First-principles data

[PBEsol] 3C-SiC in F-43m, interstitial Mn, in the lowest form on its migration path (remark: not checked against measurements): defect relaxation volume in charge state +1 at E_F = E_VBM = 7.3 Å^3, relaxation volume at charge +1, Fermi level at the bottom of the conduction band = 6.7 Å^3
[r2SCAN] monoclinic HfO2, Ca–S defect pair (Ca_Hf–S_O), charge-state-specific ground-state geometry (remark: not checked against measurements): defect relaxation volume in charge state +2 at E_F = E_VBM = 16.1 Å^3, relaxation volume at charge +2, Fermi level at the bottom of the conduction band = 17.9 Å^3, biaxial strain coefficient of the formation energy ((001) plane, tensile strain positive) in charge state +2, Fermi energy at the valence-band maximum = -346 meV/%, linear coefficient of E_f(ε) for uniaxial stress in the [100] direction, ε > 0 in tension, charge state +2, ε_F at the VBM = -120 meV/%